At the r2SCAN meta-GGA level, HgCd₂S₂Se (P3m1) shows a lowest optical phonon frequency at Γ (imaginary shown as negative) of 22.87 cm⁻¹.
At the BEEF-vdW level, Ba2Cu2BiSb (P-4m2) shows a ΔHf of -0.5 eV atom⁻¹.
At the SevenNet-l3i5 (machine-learned potential) level, Au₂InGaSe₂Te₂ (C2) shows a ΔHf of -0.3 eV atom⁻¹.
At the SOGGA level, Ca4MgTe5 (R-3m) (at 3 GPa) shows a calculated minimum direct energy gap of 2.175 eV.
At the HSE06 hybrid DFT level, Lu4InGaN2 (P-6m2) (on the lattice of Y4InGaN2) shows a calculated E_gap of 0.0 eV.
According to r2SCAN meta-GGA, Cd₄ZnHgSe₆ (P1) has a calculated E_gap of 0.8 eV.
At the MGGAC level, praseodymium oxysulfide (Pr₂O₂S) (P3̄m1) (+1.5% biaxial strain in the (11-20) plane, other dimensions held) shows a net magnetization of 0.8 μB per atom.
At the DFT (PBEsol) level, Pu4BiAs3 (Pm-3m) shows a calculated E_gap of 0.0 eV.